Crystal  Symmetry  Case  Method  Remark  Reciprocal of the direction-averaged inverse hole effective mass [m₀]
Pb2ZnMoO6  I4/m  -  WC  doubtful  0.564
tetragonal Na₂SnBrI₃  I4mm, tetragonal  -  GLLB-SC  -  0.149
cubic LiBC₄N₄  P-43m, cubic  -  WC  doubtful  3.362
rhombohedral In₃ScO₆  R-3, rhombohedral  shear strain of +5.4% between the [11-20] and [0001] directions  DFT-r2SCAN  doubtful  2.239